DFT results

Within rev-vdW-DF2, the surface step Al(Me-amd)I2* → AlI2* + Me-amd* on the Al/Ni-terminated NiAl(110) surface (Me-amd: N,N'-dimethylacetamidinate) (remark: this method puts whole depositions too far uphill) is found to have a ΔE_rxn (species adsorbed separately) of 0.32 eV.
the fragmentation of surface-bound SiF3N(CH3)2 into surface-bound N(CH3)2 and SiF3 on the Si-terminated (021) plane of C49-type TiSi2 (a shortest, b longest) was studied in RPBE//rev-vdW-DF2 (remark: not checked against measurements), where its ΔE_rxn (species adsorbed separately) equals -0.29 eV.
The reaction Ti(NMe2)4 → Ti(NMe2)3* + NMe2* (Ti(NMe2)4 = tetrakis(dimethylamido)titanium) on clean Ru(0001) (1.01 nm² cell) was studied in r2SCAN+rVV10 (remark: not checked against measurements), where its reaction energy with the products still adsorbed, referenced to the separated reactants equals -3.32 eV.
the reaction CH3CH* → CH3* + CH* on Mo(321) was studied in r2SCAN+rVV10//rev-vdW-DF2 (remark: not checked against measurements), where its ΔE_rxn (species adsorbed separately) equals -0.92 eV.